Task: estimate the r2SCAN+rVV10 result for the magnesium iridium sulfide MgIr₂S₄ (No. 227).
Answer: bulk modulus B_0 120 GPa

Q: What does r2SCAN give for Ag₂MgS₄Se₄Sn₃ (No. 12)?
A: The bulk modulus B_0 is 59 GPa.

Q: What does r2SCAN give for brizziite (sodium antimonate)?
A: The bulk modulus B_0 is 85 GPa.

Task: estimate the r2SCAN+D4 result for 1T-platinum ditelluride.
Answer: bulk modulus B_0 53 GPa

Task: estimate the r2SCAN result for the lanthanum protactinium nickel silicide LaPaNi₂Si₂ (No. 164).
Answer: bulk modulus B_0 118 GPa

Task: estimate the r2SCAN result for Mn2BiTe (P-6m2).
Answer: bulk modulus B_0 53 GPa

Task: estimate the r2SCAN result for C₁₄NaO₁₀Ta₃Ti₁₇ (No. 164).
Answer: bulk modulus B_0 107 GPa

Q: What does r2SCAN give for FLiOSr (No. 62)?
A: The bulk modulus B_0 is 72 GPa.

Task: estimate the r2SCAN result for intermetallic Mg₃Co₂ (No. 213).
Answer: bulk modulus B_0 74 GPa

Q: What does r2SCAN give for intermetallic HfNi₃Cu₂ (No. 160)?
A: The bulk modulus B_0 is 192 GPa.

Q: What does r2SCAN give for iron diboride (No. 11)?
A: The bulk modulus B_0 is 328 GPa.

Q: What does r2SCAN+rVV10 give for CF₂O₄S (No. 101)?
A: The bulk modulus B_0 is 10 GPa.